Simulation summary

## clean Si(001)-2×1, strained by +3.0% in its plane, with its top layer of Bi, reaction 2 Bi (top layer) → Bi2(g) + a dimer vacancy (desorption of a group V dimer) at the two atoms of one dimer (bare Bi and bare Bi), 2.51 nm² surface cell
r2SCAN+rVV10 results
remark: not checked against measurements; for the first to leave a perfect terrace; no saddle was found
reaction barrier: 5.00 eV

## Cl on O's site in amorphous InGaZnO4, at an O site originally bonded to Ga at 1.83 Å, Ga at 1.85 Å, Zn at 1.96 Å
DD-PBE0 results
remark: a learned potential made the glass; not checked against measurements; one site in one model; the ion has left its site, so it's more like an interstitial near a neutral vacancy
(1+/1-) charge transition level below the CBM: -0.39 eV

## amorphous indium gallium oxide with an atomic In:Ga ratio of 1:5, O atom (bonded to 1 In and 2 Ga at 1.86 to 2.14 Å), defect-free, melt-quenched sample 2
r2SCAN results
remark: such values missed their lab check; a learned potential made the glass; the sign means little, as η is near 1
¹⁷O NMR quadrupolar coupling parameter C_Q: 5.56 MHz
asymmetry parameter η of the electric field gradient tensor: 0.91

## gas-phase reaction Ru(chd)(CO)2 + B(OH)(OSiH3)2 → RuH(OB(OSiH3)2)(chd)(CO)2, second reactant: a molecular model of boron's hydroxyl; surface modeled: silica; chd: 1,3-cyclohexadiene
ωB97M-V//ωB97X-D3(BJ) results
remark: not checked against measurements
enthalpy barrier at 298 K with respect to the free reactants on the singlet potential energy surface: 70.6 kJ/mol

## an O vacancy near the interface of amorphous Al2O3 on amorphous InGaZn4O7, 3.0 Å into the amorphous Al2O3 from interface 2, at a site bonded to 3 Al
HSE06 results
remark: one site in one model; one charge is only metastable; includes a wider rearrangement of the stack; not converged with the cell's size; a lower structure may be missing; this method missed its lab check
defect level (+2/0) above EV of a-Al₂O₃: 3.15 eV
trap depth below the conduction band of amorphous Al₂O₃, +2/0 transition: 2.29 eV

## H-terminated Si(100)-(2×1) (one H per dimer atom), etch step (*O)(*Si)(*SiH)SiF + HF(g) → (*Si)(*SiH)SiF2···*OH (HF adding across the Si-O back bond; O inserted in one of its back bonds), 1.18 nm² surface cell
r2SCAN+rVV10 results
Si-F distance at the transition state (a bond that the reaction forms): 1.98 Å
O-H distance at the transition state (a bond that the reaction forms): 1.11 Å
scissile F–H bond length in the transition structure: 1.28 angstrom
lower bound for the imaginary wavenumber at the transition state: 592 cm-1

## amorphous SiO₂ with 4.1 OH/nm², reaction O-H* + Ru(cymene)(chd) → O-Ru(cymene)(chd·H)* (Ru(cymene)(chd) = (1,3-cyclohexadiene)(p-cymene)ruthenium) at a full inhibitor layer of acetic acid (bound by AcOH + OH* → C2H3O2* + H2O; 3.4 per nm²), less one molecule per cell,, 1.45 nm² slab cell, gas phase at 10 Pa
transition-state theory on r2SCAN+rVV10 results
remark: not checked against measurements; an unconfirmed saddle; one patch of a glass that a learned potential made; the slab has a lower form; with estimated vibrations
Arrhenius Ea of the reaction from the adsorbed state at 250 °C: 0.68 eV
log10 of the attempt frequency for reaction from the adsorbed state in s⁻¹ at 250 °C: 12.5
base-10 logarithm of the unimolecular rate constant from the adsorbed state in s⁻¹ at 250 °C: 6.0
log10 of the forward turnover frequency in s⁻¹ at 250 °C, neglecting the reverse reaction: -1.6

## amorphous phase of In-Ga-Zn-O with 3:1:2 cation stoichiometry, In atom (with a share of the trapped electrons; neighbours O at 2.11, 2.15, 2.16, 2.28 and 2.41 Å; nearest metal In at 2.98 Å; 2.26 Å from the defect) at an O vacancy holding one H (charge -1; as H on metal; the missing O was bonded to 4 In; nearest metals In at 1.9 Å, In at 2.0 Å, In at 2.3 Å, In at 2.3 Å and Ga at 3.5 Å)
r2SCAN results
remark: such values missed their lab check, which had only other elements; a learned potential made the glass; metals trap two of the electrons, and in HSE06 such forms are almost never as stable as charge +1
QCC C_Q for In-115: 262 MHz
asymmetry parameter η of the electric field gradient tensor: 0.29

## free-standing (110)-oriented anatase TiO₂ film (I41/amd, 8 cation layers thick), without adsorbed species
r2SCAN+rVV10 results
remark: not checked against measurements
mean effective coordination number CN_eff for cation plane 1 from the top surface and its counterpart from the bottom surface: 4.0
mean effective coordination number CN_eff for cation plane 2 from the top surface and its counterpart from the bottom surface: 5.4
mean effective coordination number CN_eff for cation plane 3 from the top surface and its counterpart from the bottom surface: 5.8
mean effective coordination number CN_eff for cation plane 4 from the top surface and its counterpart from the bottom surface: 5.8

## formation of Ta(O)Cl(OH)₂ and Ta(O)(OH)₃ from HCl and Ta(O)(OH)₂(OTa(O)(OH)₂) in an aqueous medium, 1 M undissociated species in pure water, implicit solvent only
DLPNO-CCSD(T)/CBS//B3LYP-D4 plus ωB97M-V/SMD solvation results
remark: checked against only a few measurements
ΔrG(25 °C): -5.7 kJ/mol

## In-doped ZnO (P63mc, 6.25% of Zn sites substituted, 2.6×10²¹ cm⁻³), non-SOC calculation, ordered array of neutral impurities, host at its undoped r2SCAN lattice constants
r2SCAN results
remark: not checked against measurements
Fermi energy measured from the bottom of the conduction band in the dopant-free host with as many added electrons and a uniform neutralizing background: 1.785 eV

## polar Pca2₁ ZrO₂ with cation-site fractions of 3.12% Ca and 6.25% Ta, fully relaxed, single Zr₂₉Ta₂CaO₆₄ SQS
r2SCAN+rVV10 results
remark: not checked against measurements
lattice constant a: 5.269 angstrom
b-axis length: 5.056 angstrom
cell parameter c: 5.082 angstrom

## clean a-Al₂O₃ surface, reaction HfCl4 → HfCl3* + Cl*, 1.11 nm² supercell
r2SCAN+rVV10 results
remark: not checked against measurements; one patch of a glass that a learned potential made
reaction energy to the adsorbed products, relative to the separated reactants: -3.25 eV

## HfZrO₄ (No. 7), interstitial H complexed with a C atom occupying an O lattice site, alloy with ordered site occupancies, energetically preferred defect structure taken separately for each charge
r2SCAN results
remark: not checked against measurements
relaxation volume at charge -1, Fermi level at the top of the valence band: 7.4 Å³
V_rel (q = -1, EF = CBM): 5.3 Å³
change in formation energy per unit tensile biaxial strain in the (001) plane for charge state -1 with the Fermi level at the valence band maximum: -99 meV/%
strain derivative of the defect formation energy under uniaxial tension along [100], charge state -1, Fermi level at the VBM: -17 meV/%

## Pt in place of one Si atom 4.4 Å below the Co/Si-terminated CoSi(100) surface
RPBE on rescaled rev-vdW-DF2 geometries results
remark: the same calculation in rev-vdW-DF2 missed its lab check on pure metals; the clean slab may be magnetic
substitution energy E_sub (Pt on the Si site, elemental solid reference states): 2.06 eV

## elementary step cyclo[CCH₂CH₂CHCHCHCH₂CH]* → cyclo[CCCH₂CH₂CHCHCHCH₂]* + H* on the Al/Ir-terminated IrAl(110) surface
harmonic transition-state theory on r2SCAN+rVV10//rev-vdW-DF2 results
remark: the same calculation in rev-vdW-DF2 missed its lab check on barriers
decadic logarithm of the forward rate coefficient in s⁻¹ at 200 °C: 13.0
decadic logarithm of the forward rate coefficient in s⁻¹ at 300 °C: 13.1
decadic logarithm of the forward rate coefficient in s⁻¹ at 400 °C: 13.1
lg(k_rev/s⁻¹) at 300 °C, site-normalised, unit coverages: 6.2